DFT results

* Mn2Pd9I (space group P-4m2): r²SCAN D<sub>calc</sub> 9.87 g/cm³, E<sub>compound</sub> − E<sub>competing</sub> phases 51 meV per atom, cohesive energy per atom 3.97 eV/atom, DOS at E<sub>F</sub> 0.84 per eV per atom